| crystal | space group | theory | result | expt. |
|---|---|---|---|---|
| Cu2GeSe3 | P1 | GGA-PBEsol | density 5.73 g/cm³; states at Fermi level 0.45 per eV per atom | Cu2GeSe3 (tetragonal): density 5.57 g/cm³ (300 K) |
| Fe2MnSb | Fm-3m | r²SCAN | density 8.45 g/cm³; cohesive energy 3.56 eV/atom | - |